First-principles data

- Cu2GeTe3 (Imm2, orthorhombic), (0 1 0) facet: r2SCAN+rVV10 γ_surf 0.47 J m⁻²